Q: What does DFT (PBEsol) give for Sb substituting for Bi in Ba2BiNbO6 (C2/m) (1 in 4) (remark: doubtful: the cell isn't fully relaxed)?
A: The substitution energy E_sub is -0.03 eV.

Q: What does HSE06 hybrid DFT give for Ba3Sr3Bi2SbCl3 (Cm)?
A: The transverse sound velocity v_t of the polycrystalline aggregate is 1.188 km/s and the θ_D^el is 117.0 K.

Q: What does PET-OMat-S (machine-learned potential) give for In incorporated on the Zn sublattice (InZn) in SrAgZnSi2 (I-4m2) (substituted fraction x = 1/5)?
A: The substitution energy E_sub is 0.44 eV.

Q: What does HSE06 hybrid DFT give for a (110)-oriented film of FeP4 (iron tetraphosphide) (~9 Å thick)?
A: The IP is 5.90 eV.

Task: estimate the DFT-LDA result for Sb incorporated on the Se sublattice (SbSe) (site 1 of 2) in Cd2HgSeTe2 (P3m1) (substituted fraction x = 1/6).
Answer: theoretical energy of the lowest unoccupied state relative to the highest occupied state 0.000 eV

Task: estimate the SCAN result for an atomically thin sheet of Bi2Sb2STe5 (Cm) (2-layer slab).
Answer: average electron effective mass 0.10 m_0

Q: What does r2SCAN meta-GGA give for TaVSi (Pnma)?
A: The lattice parameter a is 6.524 angstrom, the unit-cell edge length b is 3.382 angstrom, the unit cell dimension c is 7.871 angstrom, the density is 9.942 g/cc, the ⟨d_NN⟩ is 2.483 angstrom and the minimum nearest-neighbour distance is 2.427 angstrom.

Q: What does r2SCAN meta-GGA give for Mg2GaGe(010) surface (P21/m) (film 6.0 angstroms in thickness)?
A: The mean density of states in a window of roughly ±0.2 eV centred on E_F is 0.295 states/eV per atom.

Task: estimate the HISS result for Ag3AsS4 (silver thioarsenate) (Pmn21) (remark: doubtful).
Answer: theoretical largest eigenvalue gap in the neighborhood of the Fermi level 2.309 eV

Q: What does PET-MAD-S 1.6 (machine-learned potential) give for TaPtCuZn(110) surface (F-43m) (film 4.3 angstroms in thickness)?
A: The surface energy per unit area is 1.81 J/m2.

Task: estimate the r2SCAN+rVV10 result for Pt incorporated on the Sb sublattice (PtSb) in SnSb2Te4 (R-3m) (Pt doping level: 12.5%).
Answer: lattice parameter a 4.298 angstrom, unit cell dimension c 41.51 angstrom, avg. dopant–NN distance (6 neighbors) 2.793 angstrom and volume change per atom -2.997 %

Task: estimate the SG4 result for Pb2SnSTe2(11-20) surface (P-3m1) (film 4.4 angstroms in thickness).
Answer: conduction band minimum below the vacuum level 3.24 eV

Q: What does r2SCAN meta-GGA give for Bi incorporated on the Sb sublattice (BiSb) in full-Heusler MgPd2Sb (substituted fraction x = 1/8)?
A: The lattice parameter a is 6.510 angstrom, the avg. dopant–NN distance (8 neighbors) is 2.930 angstrom and the volume change per atom is 0.991 %.

Q: What does DFT (PBEsol) give for RuTlF6 (R-3m)?
A: The average electron effective mass is 1.90 m_0.

Task: estimate the r2SCAN meta-GGA result for ZrTaC2 (R-3m).
Answer: lattice parameter a 3.237 angstrom and unit cell dimension c 31.78 angstrom

Q: What does HSE06 hybrid DFT give for Fe3CuSb4Te4 (Pm) (remark: not the ground state)?
A: The maximum local spin moment is 2.959 Bohr magnetons.

Task: estimate the HSE06 hybrid DFT result for a neutral vacancy on the O sublattice (VO) in BaCuO2 (barium cuprate) (P3121) (periodic cell with 36 atoms).
Answer: mean density of states in a window of roughly ±0.4 eV centred on E_F 0.323 states/eV per atom

Task: estimate the r2SCAN+SOC result for CoNiInSb (P21).
Answer: theoretical band gap E_g 0.00 eV

Q: What does r2SCAN+rVV10+SOC give for Pb substituting for W in WB (C2/c) (1 in 14) (remark: doubtful: it includes the strain energy of another functional's geometry)?
A: The substitution energy E_sub is 7.40 eV.

Task: estimate the optB86b-vdW result for the neutral H interstitial (H_i) in CdHgZn4S6 (P3m1) (periodic cell with 36 atoms) (remark: doubtful: the moment doesn't fit the electron count, so bands are partly filled on this k-mesh).
Answer: net spin magnetisation per cell 0.876 Bohr magnetons and maximum local spin moment 0.151 Bohr magnetons

Task: estimate the r2SCAN meta-GGA result for a neutral vacancy on the S sublattice (VS) (next to 2 In and 2 Sc) in ScIn2S4 (Imma) (periodic cell with 28 atoms).
Answer: mean outward relaxation of the nearest neighbours around the defect -0.276 angstrom and maximum host-atom displacement 1.042 angstrom

Q: What does r2SCAN meta-GGA give for a neutral vacancy on the F sublattice (VF) in Na2IrF6 (sodium hexafluoroiridate(IV)) (P-31m) (27-atom supercell, elemental reference states)?
A: The energy of formation is 4.32 eV.

Task: estimate the r2SCAN meta-GGA result for Se incorporated on the Cl sublattice (SeCl) in Rb2LiLuCl6 (Fm-3m) (Se doping level: 8.33%).
Answer: lattice parameter a 10.31 angstrom, avg. dopant–NN distance (2 neighbors) 2.667 angstrom and volume change per atom 1.835 %

Task: estimate the HSE06 hybrid DFT result for Se incorporated on the Sb sublattice (SeSb) (site 2 of 5) in In4Ga4As3Sb5 (Pmm2) (substituted fraction x = 1/10).
Answer: theoretical energy of the lowest unoccupied state relative to the highest occupied state 0.000 eV

Q: What does r2SCAN meta-GGA give for a neutral Cu vacancy in NiAgCu2 (I4/mmm) (32-atom cell)?
A: The mean outward relaxation of the nearest neighbours around the defect is -0.010 angstrom and the maximum host-atom displacement is 0.123 angstrom.

Task: estimate the OFR2 result for La2Rh3Hg (R-3m) (remark: doubtful: it includes the strain energy of another functional's geometry).
Answer: heat of formation -0.57 eV per atom

Q: What does TASK give for Zr2Ta3C5(110) surface (I4/mmm) (film 9.1 angstroms in thickness)?
A: The work function Φ is 2.78 eV.

Q: What does r2SCAN meta-GGA give for Cs incorporated on the K sublattice (CsK) in ordered K0.2Na0.8I (Immm) (substituted fraction x = 1/5)?
A: The lattice parameter a is 4.642 angstrom, the unit-cell edge length b is 6.719 angstrom, the unit cell dimension c is 23.48 angstrom, the avg. dopant–NN distance (6 neighbors) is 3.606 angstrom and the volume change per atom is 1.794 %.

Q: What does DFT (PBEsol) give for FeCoPd2(100) surface (I4/mmm) (film 5.6 angstroms in thickness)?
A: The mean density of states in a window of roughly ±0.2 eV centred on E_F is 1.231 states/eV per atom and the degree of spin polarisation around E_F is -76.09 %.

Q: What does optB88-vdW give for LiBa2AlS4 (P21/m) (remark: doubtful: it includes the strain energy of another functional's geometry)?
A: The heat of formation is -2.00 eV per atom.

Task: estimate the HSE06 hybrid DFT result for VCr(111) surface (Fd-3m) (film 16.6 angstroms in thickness).
Answer: work function Φ 4.07 eV

Task: estimate the SG4 result for Au substituting for Pt (next to 3 Pt and 9 Rh) in Rh7Pt5 (C2/m) (10% Au).
Answer: mean density of states in a window of roughly ±0.4 eV centred on E_F 1.536 states/eV per atom